partially F-terminated AlN(0001) (three F to every four top Al atoms), N atom (bonded to 2 C and Hf, and to Al of the surface; one of 2 alike) of intact adsorbed Hf(NMe2)4, surface coverage 1.00 nm⁻² by r²SCAN on r²SCAN+rVV10 geometries (remark: the slab has an unscreened polarization field; partly dissociated, with a bond stretched by over 18%; a bond of the surface opens) → net Bader charge of the nitrogen atom in the ground state -1.42 e, Bader atomic charge q(N) in the core-hole final state, hole charge counted -1.27 e, increase in the adsorbate's Bader electron population with the core hole (an overestimate of the charge transfer) 0.16, CLS_max − CLS_min for N 1s over like atoms (initial state) 0.09 eV